Simulation summary

According to DFT (PBEsol), the (001) face of BaZnCl4 (barium zinc chloride) (Pbcn) (3.4 Å film) has an ionisation energy of 7.30 eV.
According to r2SCAN+D4, the (010) Al5P4As surface (Cm) (3.9 Å film) has an ionisation energy of 6.21 eV.
According to r2SCAN+D3(BJ)-ATM, the (11-20) ilmenite-type ZnSiO3 surface (9.5 Å film) has an ionisation energy of 7.41 eV.
According to SCAN+rVV10, the (11-20) Ca3STe2 surface (P-3m1) (6.4 Å film) has an ionisation energy of 4.23 eV.
At the r2SCAN+D3(BJ) level, the (100) face of RbLiBr2 (rubidium lithium bromide) (Immm) (10.7 Å film) shows an ionisation energy of 6.08 eV.
According to DFT (PBEsol), the (100) B5As3Sb2 surface (C2) (11.7 Å film) has an ionisation energy of 5.25 eV.
According to DFT (r2SCAN), the (11-20) In2Al2AsSb3 surface (P3m1) (8.8 Å film) has an ionisation energy of 5.18 eV.
According to DFT (PBEsol), the (100) face of MgAg2TiS4 (magnesium silver titanium sulfide) (I-4) (14.1 Å film) has an ionisation energy of 6.11 eV.
At the DFT (PBEsol) level, the (10-10) surface of Cs3Rb2AuBi2 (R-3m) (5.5 Å film) shows an ionisation energy of 1.82 eV.
At the DFT (PBEsol) level, the (010) face of CsNa2F3 (cesium sodium fluoride) (Immm) (4.6 Å film) shows an ionisation energy of 6.38 eV.
According to hybrid DFT (HSE06), the (110) face of CsYHgSe3 (cesium yttrium mercury selenide) (Cmcm) (8.1 Å film) has an ionisation energy of 5.73 eV.
At the HSE06+D3 level, a 2D form of MgAl2Se4 (magnesium aluminum selenide) (R-3m) (1 layer) shows an ionisation energy of 5.49 eV.